DFT results

a-Ga-Zn-O (cation ratio Ga:Zn = 1:2), Zn atom (bonded to 4 O; 3.63 Å from the defect) at interstitial H (charge -1; as H on metal; nearest metals Ga at 1.6 Å, Ga at 2.4 Å, Zn at 3.0 Å, Zn at 3.2 Å and Zn at 3.3 Å) by LAK on r²SCAN geometries (remark: such values missed their lab check; a learned potential made the glass; usually not the lowest form at this charge; includes a lasting rearrangement of the glass) → quadrupole coupling C_Q of ⁶⁷Zn 33.6 MHz
a-In-Zn-O (cation ratio In:Zn = 2:1), Zn atom (with a share of the trapped electrons; neighbours O at 1.94, 1.94 and 2.29 Å; nearest metal In at 2.72 Å; 2.82 Å from the defect) at an O vacancy holding one H (charge -1; as H on metal; the missing O was bonded to 4 In; nearest metals In at 1.7 Å, In at 2.4 Å, In at 2.5 Å, In at 2.5 Å and Zn at 2.8 Å) by HSE06 on r²SCAN geometries (remark: such values missed their lab check; a learned potential made the glass; it may ionize in a larger cell; metals trap two of the electrons, and in HSE06 such forms are almost never as stable as charge +1; includes a lasting rearrangement of the glass) → quadrupole coupling C_Q of ⁶⁷Zn 30.4 MHz, field-gradient asymmetry η 0.20
amorphous In-Ga-Zn oxide (In:Ga:Zn = 5:1:6), Zn atom (bonded to 4 O at 1.91 to 2.12 Å), defect-free, quenched sample 7 by LAK on r²SCAN geometries (remark: such values missed their lab check; a learned potential made the glass) → quadrupole coupling C_Q of ⁶⁷Zn 42.9 MHz
amorphous phase of In-Ga-Zn-O with 5:1:3 cation stoichiometry, Zn atom (bonded to 5 O; to 4 O without the defect; 1.55 Å from the defect) at an O vacancy with one H 3.7 Å away (charge +1; as H on metal; the missing O was bonded to 3 In and 1 Zn; the metals nearest to the vacant site are Zn at 1.6 Å, In at 2.1 Å, In at 2.6 Å, Zn at 3.0 Å and In at 3.0 Å) by r2SCAN (remark: such values missed their lab check; a learned potential made the glass; the sign means little, as η is near 1) → quadrupole coupling C_Q of ⁶⁷Zn 6.9 MHz, field-gradient asymmetry η 0.98
amorphous phase of In-Ga-Zn-O with 2:1:3 cation stoichiometry, Zn atom (bonded to 4 O; 3.78 Å from the defect) at interstitial H (charge -1; as a hydroxyl; nearest metals Zn at 2.1 Å, Zn at 2.3 Å, Zn at 2.4 Å, In at 2.5 Å and In at 2.7 Å) by r2SCAN (remark: such values missed their lab check; a learned potential made the glass; the structure isn't a minimum in HSE06; metals trap two of the electrons, and in HSE06 such forms are almost never as stable as charge +1; includes a lasting rearrangement of the glass) → quadrupole coupling C_Q of ⁶⁷Zn 21.8 MHz, field-gradient asymmetry η 0.88
a-Ga-Zn-O (cation ratio Ga:Zn = 5:1), Zn atom (bonded to 4 O; 3.74 Å from the defect) at an O vacancy (charge +2; the missing O was bonded to 2 Ga and 1 Zn; nearest metals Ga at 1.8 Å, Zn at 2.4 Å, Ga at 2.5 Å, Ga at 3.2 Å and Ga at 3.5 Å) by r2SCAN (remark: such values missed their lab check; a learned potential made the glass) → quadrupole coupling C_Q of ⁶⁷Zn 14.8 MHz, field-gradient asymmetry η 0.44
a-In-Zn-O (cation ratio In:Zn = 1:2), Zn atom (bonded to 4 O; 3.27 Å from the defect) at interstitial H (charge -1; as a hydroxyl; nearest metals Zn at 2.2 Å, Zn at 2.2 Å, Zn at 2.6 Å, In at 2.7 Å and In at 2.9 Å) by LAK on r²SCAN geometries (remark: such values missed their lab check; a learned potential made the glass; it may ionize in a larger cell; metals trap two of the electrons, and in HSE06 such forms are almost never as stable as charge +1) → quadrupole coupling C_Q of ⁶⁷Zn 17.5 MHz
amorphous In-Ga-Zn oxide (In:Ga:Zn = 3:1:1), Zn atom (neighbours O at 1.89, 1.95, 2.02 and 2.06 Å; nearest metal In at 3.03 Å; 2.35 Å from the defect) at interstitial H (charge +1; as a hydroxyl; nearest metals Zn at 2.4 Å, Zn at 2.4 Å, In at 2.7 Å, In at 2.9 Å and Ga at 3.0 Å) by r2SCAN (remark: such values missed their lab check; a learned potential made the glass) → quadrupole coupling C_Q of ⁶⁷Zn 31.3 MHz, field-gradient asymmetry η 0.09
a-In-Zn-O (cation ratio In:Zn = 1:5), Zn atom (bonded to 4 O; 3.76 Å from the defect) at an O vacancy holding one H (charge +1; as H on metal; the missing O was bonded to 4 Zn; nearest metals Zn at 1.9 Å, Zn at 1.9 Å, Zn at 2.1 Å, Zn at 2.6 Å and Zn at 3.2 Å) by r2SCAN (remark: such values missed their lab check; a learned potential made the glass) → quadrupole coupling C_Q of ⁶⁷Zn 10.0 MHz, field-gradient asymmetry η 0.16
a-Ga-Zn-O (cation ratio Ga:Zn = 1:5), Zn atom (bonded to 4 O; 3.23 Å from the defect) at an O vacancy (charge 0; the missing O was bonded to 1 Ga and 2 Zn; nearest metals Ga at 1.5 Å, Zn at 1.5 Å, Zn at 2.2 Å, Zn at 3.2 Å and Zn at 3.6 Å) by r2SCAN (remark: such values missed their lab check; a learned potential made the glass) → quadrupole coupling C_Q of ⁶⁷Zn -24.0 MHz, field-gradient asymmetry η 0.81
amorphous phase of In-Ga-Zn-O with 1:3:6 cation stoichiometry, Zn atom (neighbours O at 1.94, 1.98 and 1.98 Å; H at 1.62 Å; nearest metal Zn at 2.78 Å; 1.62 Å from the defect) at an O vacancy holding one H (charge -1; as H on metal; the missing O was bonded to 1 Ga and 3 Zn; nearest metals Zn at 1.7 Å, Ga at 1.8 Å, Zn at 2.1 Å, Zn at 2.1 Å and Ga at 3.4 Å) by HSE06 on r²SCAN geometries (remark: such values missed their lab check; a learned potential made the glass; it may ionize in a larger cell; metals trap two of the electrons, and in HSE06 such forms are almost never as stable as charge +1) → quadrupole coupling C_Q of ⁶⁷Zn 13.9 MHz, field-gradient asymmetry η 0.31
a-In-Zn-O (cation ratio In:Zn = 1:3), Zn atom (bonded to 4 O at 1.88 to 2.02 Å), no defects, quench #6 by r²SCAN with semicore states (remark: such values missed their lab check; a learned potential made the glass) → quadrupole coupling C_Q of ⁶⁷Zn 26.7 MHz
amorphous In-Ga-Zn oxide (In:Ga:Zn = 1:3:2), Zn atom (bonded to 4 O and 1 H; to 5 O without the defect; 1.96 Å from the defect) at interstitial H (charge -1; as H on metal; nearest metals In at 1.9 Å, Ga at 1.9 Å, Zn at 2.0 Å, Ga at 3.1 Å and Ga at 3.3 Å) by r2SCAN (remark: such values missed their lab check; a learned potential made the glass; usually not the lowest form at this charge) → quadrupole coupling C_Q of ⁶⁷Zn 18.6 MHz, field-gradient asymmetry η 0.72
amorphous In-Ga-Zn oxide (In:Ga:Zn = 1:1:4), Zn atom (bonded to 5 O; 3.84 Å from the defect) at interstitial H (charge -1; as H on metal; nearest metals Zn at 1.7 Å, In at 2.0 Å, Zn at 2.8 Å, In at 3.3 Å and Zn at 3.4 Å) by r2SCAN (remark: such values missed their lab check; a learned potential made the glass; usually not the lowest form at this charge) → quadrupole coupling C_Q of ⁶⁷Zn -18.4 MHz, field-gradient asymmetry η 0.62
a-In-Zn-O (cation ratio In:Zn = 1:1), Zn atom (bonded to 4 O; 3.75 Å from the defect) at interstitial H (charge -1; as H on metal; nearest metals Zn at 1.6 Å, In at 1.9 Å, Zn at 2.2 Å, In at 3.2 Å and In at 3.2 Å) by r2SCAN (remark: such values missed their lab check; a learned potential made the glass; usually not the lowest form at this charge) → quadrupole coupling C_Q of ⁶⁷Zn 35.9 MHz, field-gradient asymmetry η 0.18
amorphous In-Ga-Zn oxide (In:Ga:Zn = 2:3:1), Zn atom (bonded to 4 O; 2.58 Å from the defect) at an O vacancy with one H 5.5 Å away (charge +1; as H on metal; the missing O was bonded to 1 In and 2 Ga; the metals nearest to the vacant site are Ga at 1.8 Å, Ga at 2.1 Å, In at 2.3 Å, Ga at 2.8 Å and Ga at 3.3 Å) by LAK on r²SCAN geometries (remark: such values missed their lab check; a learned potential made the glass; the sign means little, as η is near 1) → quadrupole coupling C_Q of ⁶⁷Zn 19.2 MHz